According to DFT (PBEsol), CsNaMg2P2 (space group P4mm, no. 99) has a calculated band-gap energy of 1.1 eV.

At the r2SCAN meta-GGA level, Sr2Cu2HfSe5 (space group C2/m, no. 12) (remark: doubtful: the gap is so narrow that the bands may be inverted) shows a directionally averaged hole effective mass (harmonic mean) of 0.473 mₑ.